DFT results

Formula	Space group	Case	Method	Remark	Result
zinc-blende InN (110)	-	slab thickness = 10.6 Å	DFT (PBEsol)	-	ionization potential 5.3 eV
Ga2SeS	-	S_{Se}^{×} in a sheet, pure-element reservoirs, 36-atom supercell	DFT (LDA)	doubtful: it includes the strain energy of another functional's geometry	defect formation energy -0.4 eV
Pb2SSe	R-3m	-	DFT (r2SCAN)	doubtful: it includes the strain energy of another functional's geometry	energy of formation -0.7 eV per atom
InGa3Se4	-	Zn_{In} in a sheet, sublattice concentration 1/4	DFT (PBE)	-	substitution energy 0.6 eV
Mg2Pb	Fm-3m	Al substituting for Pb, 25% Al	PBE+D3	-	density of states within about 0.4 eV of the Fermi level 0.270 states/eV per atom
RuNi	-	(101) film, about 8 Å thick ({111} on the underlying cubic axes), with Ag for the outermost Ni	LDA (VWN)	-	theoretical band gap 0.0 eV
SrPbZrTiO6	Pm	-	DFT (PBE)	-	energy of formation -2.8 eV per atom
GeBi2Te4	-	atomically thin sheet, at an in-plane biaxial strain of +1%	DFT (PBEsol)	doubtful	ionization potential 5.3 eV